DFT results

At the LDA level, Ca6SnSiNF (F-43m) shows a Debye temperature derived from elastic moduli of 448.1 K and a median optical transition energy of 1.815 eV.
At the rigid-ion Morse (force field) level, SiGe5O12 (No. 8) shows a Debye temperature derived from elastic moduli of 340.1 K.
According to r2SCAN, Sc3ZrO6 (No. 11) has a Debye temperature derived from elastic moduli of 662.8 K.
At the PBEsol level, SrAg3Ga2 (No. 12) shows a Debye temperature derived from elastic moduli of 196.7 K.
According to PBEsol, Ru2CuAl3 (No. 65) has a Debye temperature derived from elastic moduli of 528.0 K.
According to r2SCAN, SrPdAg (Imma) has a Debye temperature derived from elastic moduli of 223.1 K.
According to PBEsol, SrZnIn3 (No. 42) has a Debye temperature derived from elastic moduli of 222.9 K.
According to PET-OMat-S (machine-learned potential), Ba3La6Co2Cu (No. 162) has a Debye temperature derived from elastic moduli of 115.2 K.
At the PBEsol level, CoNiB2 (C2/m) shows a Debye temperature derived from elastic moduli of 723.3 K.
According to MACE-MPA-0 (machine-learned potential), Fe2Rh4Pt3 (C2/m) (remark: not the ground state) has a Debye temperature derived from elastic moduli of 383.6 K.
According to PBEsol, Mo2IrCo (No. 123) has a Debye temperature derived from elastic moduli of 481.6 K.
According to r2SCAN, Fr3CuAg2Sb2 (No. 12) has a Debye temperature derived from elastic moduli of 94.68 K.